Computed values

compound  symmetry  functional  result
NiIrPd6  Fm-3m  r2SCAN  V/N 14.4 A^3/atom
ZnZr₅ScSb  Immm  r2SCAN  V/N 21.2 A^3/atom
AlGaCuLiS₄  I4̄  r²SCAN+rVV10  volumetric mass density 3.26 g cm⁻³; energy relative to the most stable decomposition products 13 meV atom⁻¹; cohesive energy 4.18 eV atom⁻¹
Re₆La₄O₁₉  I23  r²SCAN+rVV10  maximum local magnetic moment 0.35 μB; volume magnetization μ_0M 0.00 T; absolute spin polarisation at the Fermi level 0.00 %; magnetic energy difference ΔE = E_other − E_FM (lowest-energy other order) -5 meV per magnetic atom
TcSi₂₃O₄₈  C2  r2SCAN  modulus of rigidity 34 GPa; Young modulus 77 GPa
(0001)-oriented Y₂La₂CsTe₅ surface  R3̄m  r²SCAN+rVV10  surface energy per unit area 0.44 J/m²
(021)-oriented Hf₂K₂Se₅ surface  Cmc2₁  r2SCAN  surface energy per unit area 0.30 J/m²
NaLiGa4  Immm  r²SCAN+rVV10  elongation of the equilibrium crystal habit 1.04; flatness of the Wulff construction 1.25; Wulff area ratio A_{hkl}/A_total for the dominant form 23 %; weighted surface energy of the Wulff shape 0.73 J/m²; formation energy of a 5-nanometer particle -0.097 eV atom⁻¹; degree of sphericity of the equilibrium crystal habit 0.95